Compound & Case & Method & Remark & Result \\
\hline
(0001)-oriented crystalline SiO2 (α-quartz) with 9.7 geminal surface hydroxyls per nm² & C atom (in C12H33HfN4; bonded to 2 H, N and C; C-N 1.45 Å, C-C 1.53 Å; one of 3 alike) of reacted Hf(NEtMe)4 (turned into C12H33HfN4 (with H from the slab, on O)), θ = 0.70 nm⁻² & r2SCAN ΔSCF on r2SCAN+rVV10 geometries & its lab check passed, but had no case like this; other products may be lower & carbon 1s ionisation energy referred to the adsorbate-free surface's vacuum level after calibration against a single measured line 290.65 eV \\
unpassivated silicon (100) in the p(2×2) tilted-dimer structure & C atom (bonded to H and 2 C, and to Si of the surface) of intact adsorbed CoCp(CO)2, θ = 0.85 nm⁻² & r2SCAN ΔSCF on r2SCAN+rVV10 geometries & its lab check passed, but had no case like this; partly dissociated, with a bond stretched by over 18% & carbon 1s ionisation energy referred to the adsorbate-free surface's vacuum level after calibration against a single measured line 289.55 eV \\
Ru(0001) fully covered with fcc-site H & C atom (in CHOS; bonded to H, O and S) of reacted COS (turned into CHOS (with H from the slab, on Ru)), θ = 0.99 nm⁻² & PBEsol ΔSCF on r2SCAN+rVV10 geometries & its lab check passed, but had no case like this; other products may be lower & C 1s BE (vs. E_F, one-point calibration to experiment) 286.06 eV \\
hydroxyl-covered monoclinic HfO2(-111) with OH densities of 2.3 nm⁻² (terminal) and 2.3 nm⁻² (bridging) & C atom (in C2F3O2; bonded to 2 O and C) of reacted CF3COOH (split into C2F3O2 (on Hf) and H (on O)), θ = 0.76 nm⁻² & HSE06 ΔSCF on r2SCAN+rVV10 geometries & its lab check passed, but had no case like this; other products may be lower; less sure, as electrons probably drifted into a level that the hole pulls down & carbon 1s ionisation energy referred to the adsorbate-free surface's vacuum level after calibration against a single measured line 294.68 eV \\
OH-terminated amorphous Al2O3 (7.2 OH nm⁻²) & C atom (in C3H7Cl2Si; bonded to 2 H, C and Si) of reacted Si(nPr)Cl3 (split into C3H7Cl2Si (on O) and Cl (with no bond to the surface)), θ = 0.90 nm⁻² & r2SCAN ΔSCF on r2SCAN+rVV10 geometries & its lab check passed, but had no case like this; one small patch, and a learned potential made the glass; the surface is metastable, as it has a lower form; other products may be lower & carbon 1s ionisation energy referred to the adsorbate-free surface's vacuum level after calibration against a single measured line 289.63 eV \\
Mo(110)-(2×1) with 0.5 ML of O in threefold hollow sites & C atom (bonded to O and Ru) of intact adsorbed tricarbonyl(1,3-cyclohexadiene)ruthenium, θ = 0.89 nm⁻² & PBEsol ΔSCF on r2SCAN+rVV10 geometries & its lab check passed, but had no case like this; at best metastable, as a reacted form is lower & C 1s BE (vs. E_F, one-point calibration to experiment) 286.48 eV \\